We ran optB86b-vdW on the (100) surface of WFe2Ni (I-4m2) (7.2 Å film) and found that its magnetic moment is 0.9 μB/atom. We ran DFT-LDA on Pu2Pt (Pnma) and found that its magnetic moment is 3.7 μB/atom. When an YFeF6(100) slab (C2/m) (10.5 Å thick layer) is calculated with HISS, the magnetic moment is 0.6 μB/atom. We ran GGA-PBEsol on K2PuCl6 (C2/m) and found that its magnetic moment is 0.4 μB/atom. When the (11-20) surface of TbGa2 (P6/mmm) (4.2 Å film) is calculated with r²SCAN (remark: doubtful: the cell isn't fully relaxed), the magnetic moment is 2.1 μB/atom. When the (110) surface of PuRu (Pm-3m) (7.0 Å film) is calculated with WC (remark: doubtful), the magnetic moment is 2.2 μB/atom. When FeNi6 (I4/mmm) is calculated with r²SCAN, the magnetic moment is 1.0 μB/atom. When NpNi2Ge2 (I4/mmm) is calculated with r²SCAN (remark: not the ground state), the magnetic moment is 0.9 μB/atom.